monoclinic scandium oxyfluoride, (11-1) surface
functional: DFT-r2SCAN
surface energy: 0.91 J/m2

CaSc2F8 (space group I-42m), (103) surface
functional: DFT-r2SCAN
surface energy: 0.60 J/m2

Fe-Ni compound Fe4Ni (space group Fmmm), (113) surface
functional: DFT-r2SCAN
surface energy: 2.50 J/m2

Ni-Sn compound Ni3Sn4 (space group C2/m), (11-1) surface, nonmagnetic calculation
functional: DFT-PBEsol
surface energy: 1.17 J/m2

hafnium niobium indium carbide HfNbInC (space group P-3m1), (01-11) surface
functional: DFT-r2SCAN
surface energy: 2.04 J/m2

thallic sulfide (space group Cc), (131) surface
functional: r2SCAN+rVV10
surface energy: 0.35 J/m2

manganese gallium fluoride MnGa2F6 (space group C2/c), (10-1) surface
functional: r2SCAN+U
remark: perhaps lowered by a distortion
surface energy: 0.48 J/m2

Ni3Sn-type Sc3In, (10-11) surface
functional: DFT-r2SCAN
surface energy: 1.41 J/m2

Mn-Al compound MnAl3 (space group Cmcm), (111) surface
functional: DFT-r2SCAN
surface energy: 1.10 J/m2

SnI2Cl2 (space group C2/c), (201) surface
functional: r2SCAN+rVV10
surface energy: 0.10 J/m2

copper germanide Cu7Ge (space group Fm-3m), (100) surface
functional: DFT-r2SCAN
surface energy: 1.51 J/m2

Cd2Pb2As3P (space group C2), (100) surface
functional: r2SCAN+rVV10
surface energy: 0.53 J/m2

Fe-Pt compound Fe13Pt3 (space group Amm2), (100) surface
functional: DFT-r2SCAN
surface energy: 2.39 J/m2

wurtsalt ZnZrN2, (10-12) surface
functional: DFT-r2SCAN
surface energy: 1.42 J/m2

V-Pt compound V5Pt (space group C2/m), (40-1) surface
functional: DFT-r2SCAN
surface energy: 3.02 J/m2

Ba3Y2O6 (space group I4/mmm), (101) surface
functional: DFT-r2SCAN
surface energy: 0.66 J/m2

palladium gold germanide Pd6Au5Ge (space group Immm), (010) surface
functional: DFT-r2SCAN
surface energy: 1.35 J/m2

Nd10In3Te3 (space group P-62m), (10-10) surface
functional: DFT-r2SCAN
surface energy: 0.82 J/m2

Nb-Ag compound NbAg2 (space group P6/mmm), (21-30) surface
functional: DFT-r2SCAN
surface energy: 1.77 J/m2

Co2Si-type dinickel germanide, (210) surface, nonmagnetic calculation
functional: DFT-r2SCAN
surface energy: 1.46 J/m2

strontium cadmium arsenide SrCd2As2 (space group P-3m1), (0001) surface
functional: r2SCAN+rVV10
surface energy: 0.66 J/m2

magnesium rhodium arsenide Mg4Rh7As6 (space group Im-3m), (211) surface
functional: DFT-r2SCAN
surface energy: 1.23 J/m2

Zr-Zn compound Zr2Zn (space group I4/mmm), (105) surface
functional: DFT-r2SCAN
surface energy: 1.76 J/m2

BeAl2SiN4 (space group Pc), (010) surface
functional: DFT-r2SCAN
surface energy: 1.87 J/m2